Computed values

TeO₃ (Cmcm)
functional: r²SCAN+rVV10
magnetic moment: 0.00 μB per atom